Within DFT-PBEsol, cubic MnRhCuSn (space group F-43m, no. 216) (at 15 GPa) is found to have a lattice constant a of 6.005 Å, a density of 10.43 g/cm³, a mean distance to the nearest neighbour of 2.600 Å and a mean distance from the Cu site to its 8 nearest neighbours of 2.600 Å. Within MACE-MPA-0 (machine-learned potential), BaInBi (space group P63/mmc) is found to have an elastic constant C44 of 11.17 GPa and a Poisson's ratio (Hill average) of 0.435.